Simulation summary

Q: What does r2SCAN+rVV10 give for Cs2Pb2Cl5F in Amm2?
A: The minimum Pb–F interatomic distance is 2.36 Å, the minimum Pb–Cl interatomic distance is 2.79 Å, the minimum Cs–F interatomic distance is 3.39 Å and the minimum Cs–Cl interatomic distance is 3.53 Å.

Task: estimate the r2SCAN meta-GGA result for Rh8SnGe2 in Immm.
Answer: CIELAB lightness L* 85, CIE a* 1, b* 1 and metric chroma C*ab 1

Task: estimate the r2SCAN meta-GGA result for tetragonal CrPt₅Sb in P4/mmm, tetragonal.
Answer: ΔEf -0.3 eV atom⁻¹

Q: What does r2SCAN meta-GGA give for tetragonal SrNiAsH in P4/nmm, tetragonal?
A: The volume is 17 Å3/atom.